crystal & case & functional & remark & IR intensity per cell with the field normal to the surface [km/mol] \\
\hline
clean silicon (100) surface with p(2×2) dimer buckling & band of the antisymmetric C-H stretch of CH3 bonded to Si (6 modes per cell) at the reacting site after the step SiMe3(NMe2) → SiMe3* + NMe2*, 1.2 nm² cell & rev-vdW-DF2 & not checked against measurements; the product may have lower forms & 12 \\
alpha-cristobalite SiO$_2$ (101) surface carrying 4.9 × 10¹⁴ single silanols/cm² & band of the rock of CH3 bonded to N (mixed with the antisymmetric deformation of CH3 bonded to N; the highest in wavenumber of 3 such; one mode per cell) at the reacting site after the step O-H* + Mo(NtBu)2(NMe2)2 → O-Mo(NtBu)2(NMe2)* + HNMe2, 1.6 nm² cell & rev-vdW-DF2 & not checked against measurements; the product may have lower forms & 8.3 \\